When orthorhombic TiAsSe (No. 71) is calculated with DFT (r2SCAN), the enthalpy of formation is -0.98 eV/atom.

When tetragonal Zr2Ru5B2P (No. 127) is calculated with DFT (r2SCAN), the enthalpy of formation is -0.74 eV/atom.

We ran DFT (r2SCAN) on orthorhombic YFe4Si (No. 65) and found that its enthalpy of formation is -0.24 eV/atom.

When triclinic Ca3Co2Te2O12 (No. 1) is calculated with r2SCAN+U, the enthalpy of formation is -1.92 eV/atom.